formula  symmetry  method  mixing energy relative to BP and BN in the F4̄3m structure [meV/atom]
B₃PN₂  Imm2  PBE+D3(BJ)  446.4